Computed values

## collinsite (MgCa2H4P2O10), (001)-plane biaxial strain: -1%
GGA-PBEsol results
electron effective mass: 0.48 m_0